Calculated properties

We ran dielectric-dependent PBE0 on the a-La0.7Al0.3O1.5/InSb heterojunction (remark: a learned potential made the glass; this method failed its lab check) and found that its calculated electronic band gap of the insulating layer is 5.506 eV. When the a-Mg0.6Al0.4O1.2/GaN heterojunction is calculated with dielectric-dependent PBE0 (remark: a learned potential made the glass), the calculated electronic band gap of the insulating layer is 6.398 eV. When the a-Al2Ge2O7/4H-SiC heterojunction is calculated with dielectric-dependent PBE0 (remark: a learned potential made the glass), the calculated electronic band gap of the insulating layer is 6.790 eV. We ran dielectric-dependent PBE0 on amorphous Si1O0.8N0.8 on InP (remark: a learned potential made the glass; this method failed its lab check) and found that its calculated electronic band gap of the insulating layer is 6.428 eV. When amorphous Ta1O1.52N0.65 on GaN is calculated with dielectric-dependent PBE0 (remark: a learned potential made the glass), the calculated electronic band gap of the insulating layer is 3.813 eV. We ran dielectric-dependent PBE0 on the a-Sc0.8Si0.2O1.6/4H-SiC heterojunction (remark: a learned potential made the glass) and found that its calculated electronic band gap of the insulating layer is 6.487 eV. We ran dielectric-dependent PBE0 on the a-P2Zr2O9/Si heterojunction (remark: a learned potential made the glass; this method failed its lab check) and found that its calculated electronic band gap of the insulating layer is 7.613 eV. When the a-Al0.8Sm0.2O1.09N0.27/GaN heterojunction is calculated with dielectric-dependent PBE0 (remark: a learned potential made the glass; 4f levels left out), the calculated electronic band gap of the insulating layer is 5.381 eV. When the a-Lu0.7Si0.3O1.65/InGaAs2 heterojunction is calculated with dielectric-dependent PBE0 (remark: a learned potential made the glass; this method failed its lab check), the calculated electronic band gap of the insulating layer is 6.589 eV. When the a-Ta2Ti2O9/GaN heterojunction is calculated with dielectric-dependent PBE0 (remark: a learned potential made the glass), the calculated electronic band gap of the insulating layer is 5.152 eV. When the a-Sr0.6La0.4O1.2/4H-SiC heterojunction is calculated with dielectric-dependent PBE0 (remark: a learned potential made the glass), the calculated electronic band gap of the insulating layer is 4.453 eV. When the a-Al0.5Ti0.5O1.5N0.17/GaN heterojunction is calculated with dielectric-dependent PBE0 (remark: a learned potential made the glass), the calculated electronic band gap of the insulating layer is 4.871 eV. We ran dielectric-dependent PBE0 on the a-AlO0.33N0.78/Ge heterojunction (remark: a learned potential made the glass; this method failed its lab check) and found that its calculated electronic band gap of the insulating layer is 4.363 eV. We ran dielectric-dependent PBE0 on amorphous Sc0.6La0.4O1.5 on monolayer MoS2 (remark: a learned potential made the glass; this method failed its lab check) and found that its calculated electronic band gap of the insulating layer is 5.620 eV. When amorphous Ca0.5Si0.5O0.91N0.39 on GaN is calculated with dielectric-dependent PBE0 (remark: a learned potential made the glass), the calculated electronic band gap of the insulating layer is 5.388 eV. We ran dielectric-dependent PBE0 on the a-Hf0.9Zr0.1O2/Si heterojunction (remark: a learned potential made the glass; this method failed its lab check) and found that its calculated electronic band gap of the insulating layer is 6.125 eV.